First-principles data

crystal, space group, method, formation enthalpy [eV per atom]
HfZrTi₂Si₄, No. 6, MACE-MPA-0 (machine-learned potential), -0.8